Crystal & System & Theory & Remark & Bader charge on the reacting O atom in the transition state [e] & Bader charge on the reacting H atom in the transition state [e] & Bader charge on the reacting Ga atom in the transition state [e] & Bader charge on the reacting C atom in the transition state [e] \\
\hline
amorphous SiO2 with 4.1 OH per nm² & reaction O-H* + O-GaEt2* → (O)2GaEt* + C2H6 (later ligand exchange; following O-H* + GaEt3 → O-GaEt2* + C2H6; the grafted Ga is bonded to one O and one OH of the surface), 1.45 nm² cell & r2SCAN+rVV10 & one patch of a glass that a learned potential made & -1.48 & 0.48 & 1.58 & -0.45 \\